Calculated properties

With DFT (r2SCAN), we obtain for MoMn₂Si [C2/m, #12] a volume of 11.9 Å³ per atom.
With MACE-MPA-0 (machine-learned potential), we obtain for Pb₃SSe₂(112̄0) surface [P3̄m1, #164] (6.4 Å film) a surface energy of 0.43 J/m².
With DFT (r2SCAN), we obtain for a neutral native Ca interstitial in Ca₂VMnO₇ [Cm, #8] (33-atom cell, from the pure elements) a defect formation energy of -3.82 eV.
Calculations on Ba₂CuZn(112̄0) surface [R3m, #160] (6.7 Å film) with r²SCAN+SOC yield a work function of 2.43 eV.